DFT results

When beta-Sn3N4 (P63/m) is calculated with PBE+D3 (remark: doubtful: it includes the strain energy of another functional's geometry), the relative energy E_rel (reference: P31c structure) is -5.78 meV atom⁻¹.

When β-Si3N4 (P63/m) is calculated with PW91, the relative energy E_rel (reference: P31c structure) is -0.57 meV atom⁻¹.

We ran r²SCAN on spinel Ge3N4 (remark: doubtful) and found that its relative energy E_rel (reference: P31c structure) is 99.66 meV atom⁻¹.